compound; space group; case; functional; remark; result
InGa4Sb5; Imm2; (100) surface, 6.6 Å film; DFT (PBEsol); -; surface energy 0.56 J/m2
C49 titanium disilicide; Cmcm; substitutional Mo impurity at the Si site (12-fold site), x_Mo = 25%; DFT-LDA; -; density of states within about 0.4 eV of the Fermi level 0.499 states/eV per atom
MgC2 (magnesium dicarbide); P4_2/mnm; substitutional In impurity at the Mg site, on 1 of 16 sublattice sites; r2SCAN meta-GGA; doubtful: the cell's symmetry or starting geometry may have kept it from a lower structure; substitution energy 3.13 eV
Hf5MoRu4; P4/mmm; (110) surface, 4.5 Å film; PET-OMat-S (machine-learned potential); -; surface energy 1.99 J/m2